At the DD-r²SCANH with spin-orbit coupling level, KCuO2 (space group Cmcm) shows a calculated band gap of 4.3 eV.
According to r²SCAN+rVV10, Cl5 I1 Zr2 (space group Amm2) has a volume of 29 Å³ per atom.
According to PBEsol+DMFT at 600 K, Ac1 La1 Mn2 O6 (space group R32) (double counting: following, kelvin: 600) has a magnetic ions' share of the states at the poorer edge of the gap by DMFT, taken as 0 if there is no gap or a wide band sets it of 0.0 % and a mean lasting moment of the Mn atoms by DMFT of 3.9 μB.
At the r²SCAN+U level, CrTi2O6 (space group C2/m) shows a largest atomic moment of 1.82 μB, a magnetisation of 0.26 T and a lead of parallel spins over the best other order of 4 meV per magnetic atom.
According to DFT (r2SCAN), Be6 H13 Li1 (space group P2_1/c) has a net magnetic moment of 0.0 μB per atom.
According to r²SCAN+U, Ba8 Co6 Nb2 O23 (space group P1) has a net magnetic moment of 0.3 μB per atom.
According to DFT (r2SCAN), Fe4 Ga1 K1 O8 (space group P3) has a density of 4.54 g/cm³, an energy above competing phases of 41 meV/atom and a cohesive energy of 4.97 eV/atom.
At the DFT-PBE level, double perovskite La2NiPtO6 shows a largest atomic moment of 1.44 μB, a magnetisation of 0.18 T and a lead of parallel spins over the best other order of 1 meV per magnetic atom.